andalusite-type Al2GeO5, Co interstitial defect by r²SCAN => change in total magnetic moment of the cell on adding one Co atom 3 μ_B
MgZn4Te5 in P3m1, interstitial Co by r2SCAN+rVV10 => change in total magnetic moment of the cell on adding one Co atom 1 μ_B